Computed values

triclinic ZrTi₂Si₃O₁₂ [P1, No. 1] by GGA-PBE (remark: doubtful) => harmonic mean of the directional hole effective masses 3.096 m_e
NiCo2Si6 [Immm], (100) surface, 7.5 Å film by DFT-LDA => electron work function 5.19 eV
orthorhombic dimolybdenum carbide(0 1 0) surface, film 6.0 angstroms in thickness by GGA-PBE (remark: doubtful: it includes the strain energy of another functional's geometry) => E_surf 3.17 J m-2
orthorhombic Fe₂PtPd(1 1 0) surface [Pmmm, No. 47], film 6.5 angstroms in thickness by GGA-PBEsol (remark: doubtful) => spin polarization around the Fermi energy -66.03 %